Calculated properties

* ScHfFeCo intermetallic (space group F-43m): DFT-r2SCAN Sc 3d partial density of states at the Fermi level per eV per Sc atom 0.16, Hf 5d partial density of states at the Fermi level per eV per Hf atom 0.22, Fe 3d partial density of states at the Fermi level per eV per Fe atom 0.34, Co 3d partial density of states at the Fermi level per eV per Co atom 0.11
* AgGeNbO5 (space group C2/c): DFT-r2SCAN conduction-band effective mass 1.20 m₀
* lithium thallium uranium selenide Li₂Tl₂USe₄ (space group C2/m): r²SCAN+rVV10 magnetization 0.10 T
* bismuth tin telluride Bi₄SnTe₇ (space group P-3m1): r²SCAN+rVV10 shear modulus G 19.7 GPa, Young's modulus (Y) 48.9 GPa, Poisson's ratio 0.24, D_calc 7.42 g/cm3, bulk modulus of elasticity 29.7 GPa, A^U 1.7
* silver copper magnesium fluoride AgCuMgF₆ (space group P-31c): DFT-r2SCAN electron density-of-states effective mass 12 m₀, 300 K effective density of conduction-band states NC 1e+21 cm⁻³, energy distance to the next-lowest conduction band with the same spin orientation 0.09 eV, hole effective mass 3.4 m₀, hole density-of-states effective mass 4.6 m₀, NV (300 K) 2.5e+20 cm⁻³
* C13H9BrOS (space group P21): r²SCAN+rVV10 electron density-of-states effective mass 2.3 m₀, 300 K effective density of conduction-band states NC 8.7e+19 cm⁻³, energy difference between the first and second conduction bands 0.09 eV, hole effective mass 4.9 m₀, hole density-of-states effective mass 7.6 m₀, NV (300 K) 5.2e+20 cm⁻³
* scandium indium fluoride ScIn₃F₆ (space group Fmmm): DFT-HSE06 computed Eg 2.04 eV
* thallium molybdenum selenide TlMo₃Se₃ (space group P6₃/m): r²SCAN+rVV10 selenium 4p band centre (filled states only, Fermi level at zero) -4.01 eV